rigid-ion Morse (force field) predicts that SrCaTiSnO6 in #82 (remark: doubtful: the cell and its end members may not have kept one structure) has an energy of mixing from SrCaTi2O6 and SrCaSn2O6 in the I-42m structure of 0.987 meV/atom.